Calculations on Ba4IrPd in C2/c with r2SCAN+rVV10 yield a nearest-neighbour bond length d(Ba–Ir) of 2.86 angstrom and a nearest-neighbour bond length d(Ba–Pd) of 3.07 angstrom.
With r2SCAN meta-GGA, we obtain for NiAu4 in C2/m, No. 12 a nearest-neighbour bond length d(Ni–Au) of 2.62 angstrom.
With r2SCAN meta-GGA, we obtain for Cs2RbNp2O7 in P2_1, No. 4 a nearest-neighbour bond length d(Np–O) of 1.90 angstrom, a nearest-neighbour bond length d(Rb–O) of 3.04 angstrom and a nearest-neighbour bond length d(Cs–O) of 3.10 angstrom.
With r2SCAN+rVV10, we obtain for YCl in R-3m, No. 166 a nearest-neighbour bond length d(Y–Cl) of 2.75 angstrom.
Calculations on K8I3Cl4 in C2/m, No. 12 with r2SCAN+rVV10 yield a nearest-neighbour bond length d(K–Cl) of 3.17 angstrom and a nearest-neighbour bond length d(K–I) of 3.32 angstrom.
With r2SCAN+rVV10, we obtain for Ba2AgP3 in Fmmm, No. 69 a closest P–P contact distance of 2.12 angstrom, a nearest-neighbour bond length d(Ag–P) of 2.40 angstrom and a nearest-neighbour bond length d(Ba–P) of 3.28 angstrom.
Calculations on MnRhSbO6 in C2/c, No. 15 with r2SCAN+U yield a nearest-neighbour bond length d(Rh–O) of 1.96 angstrom, a nearest-neighbour bond length d(Mn–O) of 1.98 angstrom and a nearest-neighbour bond length d(Sb–O) of 1.98 angstrom.
With r2SCAN+U, we obtain for FeV4O12 in P1, No. 1 a nearest-neighbour bond length d(V–O) of 1.60 angstrom.
With r2SCAN meta-GGA, we obtain for Co3CrS4 in Cm, No. 8 a nearest-neighbour bond length d(Cr–S) of 2.21 angstrom and a nearest-neighbour bond length d(Co–S) of 2.24 angstrom.
Calculations on Ba3Sr2Au in Immm, No. 71 with r2SCAN meta-GGA yield a nearest-neighbour bond length d(Ba–Au) of 3.24 angstrom and a nearest-neighbour bond length d(Ba–Sr) of 4.38 angstrom.
With r2SCAN meta-GGA, we obtain for La2CuSi2 in C2/m a closest Si–Si contact distance of 2.40 angstrom, a nearest-neighbour bond length d(Cu–Si) of 2.43 angstrom, a nearest-neighbour bond length d(La–Si) of 3.10 angstrom and a nearest-neighbour bond length d(La–Cu) of 3.12 angstrom.
With r2SCAN meta-GGA, we obtain for Fe5O8 in C2/m, No. 12 a nearest-neighbour bond length d(Fe–O) of 1.78 angstrom.
Calculations on Cs3Ca2Cl6 in I4/mmm, No. 139 with r2SCAN+rVV10 yield a nearest-neighbour bond length d(Ca–Cl) of 2.70 angstrom and a nearest-neighbour bond length d(Cs–Cl) of 3.39 angstrom.
With r2SCAN meta-GGA, we obtain for LaNbSi in P4/nmm, No. 129 a nearest-neighbour bond length d(Nb–Si) of 2.71 angstrom and a nearest-neighbour bond length d(La–Si) of 3.11 angstrom.
Calculations on CsKBiF6 in P-31c, No. 163 with r2SCAN meta-GGA yield a nearest-neighbour bond length d(Bi–F) of 2.14 angstrom, a nearest-neighbour bond length d(K–F) of 2.66 angstrom and a nearest-neighbour bond length d(Cs–F) of 3.03 angstrom.
Calculations on CrNi5Pt2 in Pbam, No. 55 with r2SCAN meta-GGA yield a nearest-neighbour bond length d(Ni–Pt) of 2.55 angstrom, a closest Ni–Ni contact distance of 2.57 angstrom and a nearest-neighbour bond length d(Cr–Ni) of 2.58 angstrom.
With r2SCAN meta-GGA, we obtain for HfFeCoGa in F-43m, No. 216 a nearest-neighbour bond length d(Hf–Co) of 2.62 angstrom.
With r2SCAN meta-GGA, we obtain for Hf2CuAu3 in P4mm, No. 99 a nearest-neighbour bond length d(Hf–Au) of 2.73 angstrom, a nearest-neighbour bond length d(Cu–Au) of 2.79 angstrom and a nearest-neighbour bond length d(Hf–Cu) of 2.82 angstrom.
With r2SCAN+rVV10, we obtain for (O2)RhF6 in P-1 a closest O–O contact distance of 1.17 angstrom and a nearest-neighbour bond length d(Rh–F) of 1.83 angstrom.
Calculations on MnAsF2 in P2_1/m, No. 11 with r2SCAN+U+rVV10 yield a nearest-neighbour bond length d(Mn–F) of 2.11 angstrom and a closest As–As contact distance of 2.34 angstrom.
Calculations on Cs2NiI4 in P4/mmm with r2SCAN+U+rVV10 yield a nearest-neighbour bond length d(Ni–I) of 2.69 angstrom and a nearest-neighbour bond length d(Cs–I) of 3.88 angstrom.
Calculations on C30H15IN9 in P1, No. 1 with r2SCAN+rVV10 yield a nearest-neighbour bond length d(C–H) of 1.08 angstrom, a nearest-neighbour bond length d(C–N) of 1.16 angstrom, a closest C–C contact distance of 1.36 angstrom and a nearest-neighbour bond length d(C–I) of 2.08 angstrom.
Calculations on La2Y3N4 in C2/m, No. 12 with r2SCAN meta-GGA yield a nearest-neighbour bond length d(Y–N) of 2.33 angstrom and a nearest-neighbour bond length d(La–N) of 2.44 angstrom.
Calculations on Ti2O3 in C2/c, No. 15 with r2SCAN+U yield a nearest-neighbour bond length d(Ti–O) of 1.93 angstrom.